Ti-N bond-breaking reaction in wet etching of an oxidized titanium nitride surface (modeled as the cluster TiF$_{3}$-NH$_{2}$) by aqueous H$_{3}$PO$_{4}$, plus 3 explicit H2O, etchant conc. 1 M, route beginning with attachment of the incoming group to the metal by ωB97M-V/SMD//B3LYP-D4 (remark: this method missed its lab check; includes the metal's uptake of water; the metal may hold too few waters) => Gibbs free energy of association of the separated reactants into the reactant complex at 25 °C -96.6 kJ mol⁻¹, relative Gibbs energy of TS1 (Ti-O formation, 25 °C, separated reactants taken as zero) -68.9 kJ mol⁻¹, G$_{rel}$ of the 1st intermediate (intact bond, new metal-bound group other than H2O, T = 25 °C, referenced to separated reactants) -84.1 kJ mol⁻¹, TS2 free energy referenced to the free reactants (H-transfer step, T = 25 °C) -73.5 kJ mol⁻¹, ΔG(separated reactants → Int2) at 25 °C, with the bond still intact and a new ligand other than water on the metal -118.2 kJ mol⁻¹, ΔG(TS3, Ti–N cleavage + H transfer) vs. separated reactants at 25 °C -67.6 kJ mol⁻¹
the gas-phase protolysis ZrCl4 + CH3C(O)OH → Zr(CH3C(O)O)Cl3 + HCl by ωB97M-V//ωB97X-D3(BJ) (remark: this method missed its lab check on transition metals' reaction enthalpies) => ΔH$_{rxn}$ at 298 K -16.7 kJ mol⁻¹, ΔG of reaction at 100 °C and 1 bar -12.2 kJ mol⁻¹, ΔG of reaction at 200 °C and 1 bar -10.6 kJ mol⁻¹, ΔG of reaction at 300 °C and 1 bar -9.1 kJ mol⁻¹, ΔG of reaction at 400 °C and 1 bar -7.6 kJ mol⁻¹
O$_{2}$ adsorbate on Ir(100) by rev-vdW-DF2 (remark: this method missed its lab check) => adsorption energy (negative values indicate binding) -2.00 eV, reaction energy of formation from gaseous H$_{2}$O and gaseous H$_{2}$ 2.85 eV
monoclinic ZrO$_{2}$ (space group P2$_{1}$/c), point defect Rh$_{\mathrm{Zr}}$, charge +2, spin 3/2, about C1 symmetry, nucleus: Rh with 6 O at 1.83 to 2.13 Å, part of the defect and with the most spin by DD-PBE0 on HSE06 geometries (remark: transition-metal guests' couplings missed their lab check; a lower, rearranged state exists; the orbital term is left out, and may be large) => isotropic ¹⁰³Rh hyperfine coupling a 25.6 MHz, anisotropic ¹⁰³Rh hyperfine constant b (A∥ = a + 2b) -6.82 MHz
3C-SiC (space group F-43m), Mg on Si's site, 3C polytype, charge 0, spin 1, about C3v symmetry, nucleus: Si with 4 C at 1.89 Å, 3.43 Å from the atom with the most spin, mean of 3 alike by r²SCAN on HSE06 geometries (remark: the isotropic part lacks core polarization) => isotropic hyperfine constant a(²⁹Si) 2.33 MHz, axial spin-dipolar term b of the ²⁹Si A-tensor (A∥ = a$_{iso}$ + 2b) -0.15 MHz
reaction SiH$_{2}$(SiH$_{3}$)-SiH$_{3}$ + OH⁻ (Si-Si cleavage, aqueous, Si cluster model), 1 M etchant, 4 more waters treated explicitly, associative channel by r²SCAN-D4/SMD//B3LYP-D4 (remark: this method missed its lab check) => Gibbs energy of activation at 25 °C taken as the largest increase from the reactants or any preceding minimum 62.5 kJ mol⁻¹, log10 k (Eyring, per bond, k in s⁻¹, 25 °C, 1 M etchant) 1.8
a bilayer of SnSSe (S-Sn-Se from the bottom) on HfSe2 in AbC CbA stacking, sites lettered from the bottom, anions in capitals, strained to a common lattice by HSE06-D3(BJ) on r²SCAN+rVV10 geometries (remark: not checked against measurements; sensitive to the layer spacing, which this method didn't relax) => total energy relative to the AbC AcB stacking 124.23 meV per unit cell
Li-doped monoclinic Hf$_{0.5}$Zr$_{0.5}$O$_{2}$ (P21/c) with Li on 6.25% of cation sites and charge-compensating vacancies on 4.69% of O sites, zero external stress, random alloy modelled by one Hf$_{15}$Zr$_{15}$Li$_{2}$O$_{61}$ SQS by r²SCAN+rVV10 (remark: not checked against measurements) => ε$_{∞}$ (mean) 4.54
a single Au adatom on Ag(111) under 1.5% of biaxial tension by transition-state theory on PBEsol with r²SCAN+rVV10's prefactor (remark: not checked against measurements; only a scale, as the barrier is under 3 kT) => rate constant k$_{hop}$(100 °C) per path, easiest direction 6.4e+10 s⁻¹, rate constant k$_{hop}$(250 °C) per path, easiest direction 1.5e+11 s⁻¹, rate constant k$_{hop}$(400 °C) per path, easiest direction 2.4e+11 s⁻¹
clean monoclinic HfO$_{2}$(001) slab, Cl atom (bonded to 2 Hf of the surface) of reacted AlCl3 (split into AlCl2 (on Hf and O) and Cl (on Hf)), at a coverage of 0.95/nm² by r²SCAN on r²SCAN+rVV10 geometries (remark: the surface is metastable, as it has a lower form; other products may be lower) => Bader atomic charge q(Cl) in the electronic ground state -0.69 e, q$_{Bader}$(Cl) with the core hole (hole charge included) 0.04 e, increase in the adsorbate's Bader electron population with the core hole (an overestimate of the charge transfer) 0.23
clean β-Ga$_{2}$O$_{3}$ (010) surface, ordered monolayer of the sulfonic acid C6H6O3S (R-SO3H → RSO3* + H*, R = phenyl, H* on a surface anion), grafting density 4.37 molecules/nm², 3 per simulation cell by rev-vdW-DF2 (remark: this kind of calculation missed its lab check; such tilts were far too large) => average chain tilt angle with respect to the surface normal 38.3 deg
amorphous Ga-Zn-O with Ga:Zn = 1:5, O atom (bonded to 1 Ga and 3 Zn at 1.87 to 2.12 Å), defect-free, melt-quenched sample 4 by LAK on r²SCAN geometries (remark: such values missed their lab check; a learned potential made the glass) => ¹⁷O QCC (C_Q) -2.85 MHz
polar orthorhombic (Pca21) HfO2 with Y on 9.38% of the cation sites and V on 9.38% of the cation sites, stress-free, one quasi-random Hf26Y3V3O64 cell, uniform polarization reversal through the tetragonal structure by DFT-r2SCAN (remark: not checked against measurements) => ferroelectric switching barrier 51.3 meV per formula unit, end-point energy difference of the switching path (final minus initial) at fixed dopant arrangement 10.1 meV per formula unit, ½ΔP on switching, c-axis component 35.6 μC cm⁻²
Cl diffusion along the symmetrical [1$\bar{1}$0] tilt boundary (Σ = 3, (112) boundary plane) in face-centred cubic Cu by RPBE (remark: the same calculation in r2SCAN missed its lab check) => E$_{segr}$ vs the solute in its ground-state site in bulk Cu (<0 = bound) -0.53 eV
a Si dangling bond (backed by two Si and one O) with added NH2 near the interface of HfO2/SiO2 on Si(001), 0.5 Å into the Si from interface 4, the lower (001) face of Si against SiO2 by DFT-r2SCAN (remark: one site in one model; its depth differs with its charge; this method missed its lab check) => N–H separation at charge state 0 1.009 angstrom, harmonic wavenumber of the N-H stretching vibration for charge state 0 3594 cm-1, anharmonic N-H stretch wavenumber, charge state 0 3451 cm-1, harmonic N–²H stretching frequency, charge state 0 2626 cm-1, anharmonic N–D stretching-mode wavenumber (q = 0) 2549 cm-1
bare Si0.5Ge0.5(100), with buckled dimers (p(2×2)), C atom (in C8H13Pt; bonded to 3 H and Pt; C-Pt 2.06 Å) of reacted Pt(MeCp)Me3 (split into C8H13Pt (on Ge and Si) and CH3 (on Si)), coverage 0.82 per nm² by r²SCAN+rVV10 (remark: one random arrangement of the alloy; other products may be lower) => distance from C to its nearest bonded H neighbour 1.09 angstrom, longest C–H bond length 1.10 angstrom, z coordinate relative to the highest non-hydrogen atom of the slab without adsorbate 2.2 angstrom
HfZrO$_{4}$ (space group Pc), point defect Pt$_{\mathrm{Hf}}$, polar orthorhombic phase, Hf and Zr in alternate (001) planes, charge -1, spin 1/2, about C1 symmetry, nucleus: O with 1 Hf at 2.03 Å and 2 Zr at 2.03 to 2.13 Å, 2.81 Å from the atom with the most spin by DFT-HSE06 => atomic p spin population ρ$_{p}$ (PAW sphere) 0.012 electrons
amorphous In-Zn-O with In:Zn = 5:1, O atom (bonded to 2 In and 1 Zn; to 3 In and 1 Zn without the defect; 3.21 Å from the defect) at an O vacancy with one H 2.8 Å away (charge -1; as H on metal; the missing O was bonded to 2 In and 1 Zn; the metals nearest to the vacant site are In at 1.8 Å, Zn at 1.9 Å, In at 2.5 Å, Zn at 2.7 Å and In at 3.6 Å) by HSE06 on r²SCAN geometries (remark: such values missed their lab check; a learned potential made the glass; it may ionize in a larger cell; metals trap two of the electrons, and in HSE06 such forms are almost never as stable as charge +1) => ¹⁷O QCC (C_Q) 3.82 MHz
SiO2 on Si0.75Ge0.25(110) strained to Si, Si dangling bond (backed by three Si, a centre of the Pb family) near the interface, 0.7 Å into the Si0.75Ge0.25 from interface 2, total charge 0, reaction: Si• + HF → Si-F + H by DFT-HSE06 (remark: one path at one site in one model; the released atom ends up bonded, not free; not checked against measurements) => barrier for the forward reaction 1.01 eV, activation energy of the reverse reaction 1.19 eV, E$_{FS}$ − E$_{IS}$ -0.18 eV
the aqueous cleavage of the Si-Ge bond of SiH2F-GeH3 (a cluster model of SiGe) by OH⁻, 3 further explicit waters, etchant at 1 mol/L, associative path by r²SCAN-D4/SMD//B3LYP-D4 (remark: this method missed its lab check; rough, as its top isn't a saddle; ωB97M-V's barriers for Ge and SiGe are far above those from measured etch rates) => Gibbs energy of activation at 25 °C taken as the largest increase from the reactants or any preceding minimum 30.0 kJ mol⁻¹, log10 k (Eyring, per bond, k in s⁻¹, 25 °C, 1 M etchant) 7.5
O/Al(110) at a coverage of 17.8 atoms/nm², recoil ejection of O from the surface, O knocked outward at 0° to the surface normal, no atom higher, 2 O-Al bonds to the substrate, 0.90 nm² supercell at 0 K by DFT-r2SCAN => mean length of its O–Al bonds with the surface prior to the kick 1.70 angstrom, Bader effective charge of the struck oxygen atom before momentum transfer -1.62 e, mean Bader charge ⟨q_Al⟩ of its bonding partners before the recoil 2.46 e
amorphous In-Zn-O with In:Zn = 1:5, O atom (bonded to 4 Zn; 3.65 Å from the defect) at interstitial H (charge +1; as a hydroxyl; nearest metals Zn at 2.3 Å, Zn at 2.4 Å, Zn at 2.6 Å, Zn at 2.7 Å and Zn at 2.8 Å) by DFT-r2SCAN (remark: not checked against measurements; a learned potential made the glass; includes a lasting rearrangement of the glass; without the cell's charged background, about 0.2 eV higher per unit of positive charge; with the core hole its sign may differ) => ΔE$_{B}$(O 1s, initial state) with respect to the pristine-film O average 0.19 eV, ΔE$_{B}$(O 1s, initial state) with respect to the same site in the defect-free cell 0.35 eV
anatase TiO$_{2}$ (space group I4$_{1}$/amd), point defect Cu$_{\mathrm{Ti}}$, N↑ − N↓ equivalent to 5 μB at q = +2 and 4 μB at q = +1 by DFT-HSE06 (remark: the same atoms are lower as another defect; the host also self-traps holes; such energies were too low in their lab check) => vertical optical ionization energy, hole to the valence band, initial charge state +2 1.74 eV
SiH$_{3}$N(CH$_{3}$)$_{2}$(ads) → SiH$_{2}$N(CH$_{3}$)$_{2}$(ads) + H(ads) on TaSi$_{2}$(10$\bar{1}$2) (Si termination, I precoverage 6.5 nm⁻²), slab cell with a surface area of 1.53 nm² by RPBE//rev-vdW-DF2 (remark: the surface itself rearranges; an adsorbed state may be short-lived; it may split as it lands; the search may have missed a lower arrangement of the layer; the reactant is unbound in this method, so this means little) => transition-state energy relative to the adsorbed reactant 3.10 eV